Simulation summary

| Formula | Space group | Case | Functional | Remark | Net spin on the atom (in its Voronoi cell) [electrons] |
|---|---|---|---|---|---|
| diamond cubic Si | Fd-3m | interstitial N next to interstitial O, charge 0, spin 1/2, about Cs symmetry, nucleus: Si with 4 Si at 2.37 to 2.43 Å, 3.3 Å from the atom with the most spin | r2SCAN on HSE06 geometries | this charge is never the stable one | 0.038 |